{"compound": "B1 NY", "method": "HSEsol", "formation energy per atom [eV atom⁻¹]": -1.9, "experimental value": "formation enthalpy = -1.55 eV/atom (fcc, 298 K)"}
{"compound": "NiTiO3", "space_group": "R3c", "method": "r2SCAN+U", "thermal-conductivity-weighted median phonon mean free path Λ_50 at room temperature (Boltzmann transport, r2SCAN with Hubbard U) [nm]": 42.6, "four-phonon contribution to the total scattering rate of heat-carrying phonons at room temperature (BTE, r2SCAN+U) [%]": 4.0}
{"compound": "B7ReTb3", "space_group": "Cmcm", "method": "anisotropic Eliashberg theory in r2SCAN", "superconducting transition temperature from anisotropic Eliashberg theory with the r2SCAN functional [K]": 3.5}
{"compound": "brownmillerite-type In2O5Sr2", "method": "r2SCAN", "maximum electromechanical coupling coefficient k_t² [%]": 3.5, "d_33,max [pC/N]": 9.4, "largest e_33 over all crystal orientations [C/m2]": 0.94, "max. clamped-film piezoelectric constant e31,f [C/m2]": 1.10, "maximum longitudinal piezoelectric voltage coefficient [mV m/N]": 61.6, "maximum energy harvesting figure of merit e31,f²/ε [GPa]": 8.5}